Simulation summary

compound	space group	case	functional	remark	energy of substitution [eV]
Ge3Si4Sn	R3m, rhombohedral	Ga-for-Sn substitution (GaSn), substitution level 1/4	DFT-LDA	-	-0.2
D022 zirconium trialuminide	-	Ga-for-Al substitution (GaAl) (site 2 of 2), substitution level 1/27	GGA-PBE	-	0.0
GaInSe3	R32, rhombohedral	Zn-for-Ga substitution (ZnGa), substitution level 1/6	PET-OMat-S (machine-learned potential)	-	0.3
xenotime YPO4	I41/amd	F substituting for O, 1 in 24	SevenNet-0+D3(BJ) (machine-learned potential)	-	1.5
RuO2 (ruthenium dioxide)	P42/mnm, tetragonal	N-for-O substitution (NO), substitution level 1/16	GGA-PBEsol	-	2.3
cubic scandium nitride	-	Gd-for-Sc substitution (GdSc), substitution level 1/16	MACE-MPA-0 (machine-learned potential)	-	1.4
Al3AsP2	Imm2, orthorhombic	Zn-for-Al substitution (ZnAl) (next to 2 As and 2 P), substitution level 1/15	GGA-PBEsol	-	1.4
khatyrkite (Al2Cu)	-	Zn-for-Al substitution (ZnAl), substitution level 1/16	GGA-PBE	-	0.3
Ga2InN3	P3m1, trigonal	Ge-for-Ga substitution (GeGa) (site 3 of 4), substitution level 1/12	PET-OMat-S (machine-learned potential)	-	1.0
Nb2WCN2	Amm2	Sb substituting for Nb (next to 2 C and 4 N), 1 in 10	GGA-PBEsol	-	5.3
GeSiW	P4/mmm, tetragonal	Al-for-Ge substitution (AlGe), substitution level 1/8	GGA-PBEsol	-	-0.4
ZrTiN2	R-3m	Pb substituting for Ti, 1 in 7	GGA-PBEsol	-	8.0
AuBaLaSi3	Amm2, orthorhombic	Bi-for-Si substitution (BiSi) (site 1 of 6), substitution level 1/12	PW91	doubtful: it includes the strain energy of another functional's geometry	0.2
CN2Ti3	P-3m1, trigonal	F-for-N substitution (FN), substitution level 1/8	GGA-PBE	-	-0.5
TiMoSe2Te2	P-6m2	Sb substituting for Se, under -0.8% of biaxial strain in the (0001) plane (on the ordered crystal's own axes), 1 in 8	DFT-LDA	doubtful: it includes the strain energy of another functional's geometry	1.6
GeSb2Te4 (GST124)	R-3m, rhombohedral	As-for-Te substitution (AsTe) (next to 3 Sb and 3 Te), substitution level 1/16	GGA-PBEsol	-	0.0
RuCuAl4	I422	Ni substituting for Cu, 1 in 4	TPSS	doubtful: it includes the strain energy of another functional's geometry	-0.8
GeNi4Si3	R3, rhombohedral	Sb-for-Ge substitution (SbGe), substitution level 1/4	PET-OMAD-S (machine-learned potential)	-	1.5
Hf3N4Ti	Pm-3m, cubic	Zr-for-Ti substitution (ZrTi), substitution level 1/4	GGA-PBEsol	-	-0.2
shandite-type Ni3Sn2S2	R-3m	Pb substituting for Sn (8-fold site), 1 in 8	PET-OMat-S (machine-learned potential)	-	0.2
InN8Sc7	C2/m, monoclinic	Y-for-Sc substitution (YSc) (site 4 of 4), substitution level 1/21	GGA-PBEsol	doubtful: it includes the strain energy of another functional's geometry	0.7
Ba2ZrTiO6	Fm-3m	N substituting for O, 1 in 24	r²SCAN+D3(BJ)	-	5.7
CdS (cadmium sulfide)	P63mc, hexagonal	Cl-for-S substitution (ClS) (site 2 of 4), substitution level 1/24	rev-vdW-DF2	doubtful: it includes the strain energy of another functional's geometry	0.3
GeN8Si5	Pm, monoclinic	O-for-N substitution (ON) (site 8 of 8), substitution level 1/16	GGA-PBEsol	doubtful: it includes the strain energy of another functional's geometry	0.8
Ge3O8Si	Pmmm, orthorhombic	Ga-for-Ge substitution (GaGe) (site 3 of 3), substitution level 1/12	PET-OMAD-S+D3(BJ) (machine-learned potential)	-	0.7
HfSe2 (hafnium diselenide)	-	Sb-for-Se substitution (SbSe) in a sheet, biaxially strained in plane by -0.8%, doped at 1 in 24	GGA-PBEsol	doubtful	2.4
Al2Ni	P-3m1, trigonal	Sn-for-Al substitution (SnAl), substitution level 1/18	GGA-PBEsol	-	0.9
KCaCO3F	P-6m2	Na substituting for K, 1 in 4	GGA-PBE	-	0.4
Mo3ReS8	Pmm2, orthorhombic	As-for-S substitution (AsS) (site 4 of 4), substitution level 1/16	PBE+D3(BJ)	-	1.4
Ti2CN	Pmmn	O substituting for N, 1 in 8	GGA-PBEsol	-	-1.9
PtSSn	P213, cubic	Te-for-S substitution (TeS), substitution level 1/8	GGA-PBE	doubtful: it includes the strain energy of another functional's geometry	0.7
CrNbP2W2	P4mm, tetragonal	Mn-for-Nb substitution (MnNb), substitution level 1/4	PET-OMat-S (machine-learned potential)	-	0.9